{"compound": "MnZnCa3O6", "space_group": "R-3c, #167", "system": "Mg incorporated on the Zn sublattice (MgZn), substituted fraction x = 1/4", "method": "r2SCAN meta-GGA", "remark": "not the ground state", "cell length a [angstrom]": 9.112, "unit-cell parameter c [angstrom]": 10.56, "⟨dNN⟩ (dopant site, 6-fold coordination) [angstrom]": 2.120, "relative change in mean atomic volume [%]": -0.079}
{"compound": "Ga7P3As3Sb", "space_group": "R3m, #160", "method": "r2SCAN meta-GGA", "cell length a [angstrom]": 3.987, "unit-cell parameter c [angstrom]": 68.50}